{"formula": "CuZrSnS4", "sg": "Imma", "xc": "DFT-r2SCAN", "intraband plasma frequency [eV]": 2.39, "Fermi velocity vF (rms) [×10⁵ m/s]": 3.92, "ρ·λ [×10⁻¹⁶ Ω m²]": 37.3, "minimum plasma energy ħω_p [eV]": 1.80, "largest intraband plasma frequency [eV]": 3.04, "figure of merit ρλ along the optimal transport axis [×10⁻¹⁶ Ω m²]": 26.7}
{"formula": "LaSc3", "sg": "Imm2", "xc": "DFT-r2SCAN", "real relative permittivity (n² − k²) at 633 nm": -6.8, "Im(ε) at 633 nm": 22}